DFT results

1. V3Ru (Fm-3m, no. 225), (110) slab, 10.4 Å slab: LDA (remark: doubtful: it includes the strain energy of another functional's geometry) γ_surf 3.23 J m⁻²
2. Be2ZnTe3 (Cc, no. 9), (010) slab, 12.2 Å slab: HISS+SOC (remark: doubtful: it includes the strain energy of another functional's geometry) γ_surf 0.39 J m⁻²
3. Ti3Pt2NiGe3 (P3m1), (11-20) surface, 4.1 Å film: PBEsol γ_surf 2.03 J m⁻²
4. Pd8AgZn2 (Immm, no. 71), (010) slab, 10.3 Å slab: HSEsol (remark: doubtful: it includes the strain energy of another functional's geometry) γ_surf 1.63 J m⁻²
5. CrIrCo2 (Cmcm), (001) surface, 8.0 Å film: PET-OMat-S (machine-learned potential) γ_surf 2.45 J m⁻²
6. Sc2AgGa (P4/mmm, no. 123), (110) slab, 11.7 Å slab: PBEsol γ_surf 1.35 J m⁻²
7. AgHg2AlS4 (I-42m, no. 121), (100) slab, 14.4 Å slab: PBEsol γ_surf 0.40 J m⁻²
8. ScZr8 (P6/mmm, no. 191), (10-10) slab, 22.3 Å slab: r2SCAN γ_surf 1.98 J m⁻²
9. Ti3AuAl2 (Cmmm, no. 65), (010) slab, 11.7 Å slab: HSE06 (remark: doubtful: it includes the strain energy of another functional's geometry) γ_surf 2.00 J m⁻²
10. TiVSn (I4/mmm, no. 139), (001) slab, 21.4 Å slab: PBEsol γ_surf 1.03 J m⁻²
11. Hf8Sn (I4/mmm, no. 139), (100) slab, 14.2 Å slab: PET-OMAD-S (machine-learned potential) γ_surf 2.06 J m⁻²
12. KInTe2 (I4/mcm), (100) surface, 12.8 Å film: r²SCAN+SOC γ_surf 0.19 J m⁻²
13. Y3CoTe (P21/m, no. 11), (010) slab, 3.9 Å slab: r2SCAN (remark: doubtful: it includes the strain energy of another functional's geometry) γ_surf 1.05 J m⁻²
14. CuPtBiS3 (P212121), (001) surface, 18.7 Å film: r2SCAN γ_surf 0.35 J m⁻²
15. Sc2Rh4Pt2B (I4/mmm, no. 139), (101) slab, 18.4 Å slab: r2SCAN γ_surf 2.20 J m⁻²
16. V2Fe (P-3m1, no. 164), (11-20) slab, 8.1 Å slab: HISS (remark: doubtful: it includes the strain energy of another functional's geometry) γ_surf 3.54 J m⁻²